First-principles data

| Compound | Space group | Theory | Remark | Highest Γ-point phonon frequency [cm⁻¹] |
|---|---|---|---|---|
| rhombohedral As2 Ca1 Ni2 O8 | R-3, no. 148 | r2SCAN+U | has imaginary modes; without LO-TO splitting | 915 |
| MgHgCd2S4 | I-42m | r2SCAN+rVV10 | without LO-TO splitting | 353 |
| triclinic Co1 O6 Pb2 Te1 | P-1, no. 2 | r2SCAN+U | has imaginary modes; without LO-TO splitting | 703 |
| hexagonal F3 Pu1 | P6_3/mmc, no. 194 | r2SCAN | without LO-TO splitting | 475 |
| rhombohedral Ca2 O6 Sn1 Zr1 | R3, no. 146 | r2SCAN | without LO-TO splitting | 759 |
| monoclinic O1 Sb2 Se2 | C2/m, no. 12 | r2SCAN+rVV10 | without LO-TO splitting | 594 |
| CoSb2O3Br2 | P-1 | r2SCAN+U+rVV10 | without LO-TO splitting | 674 |
| tetragonal Cr2 P2 Sr1 | I4/mmm, no. 139 | r2SCAN | without LO-TO splitting | 349 |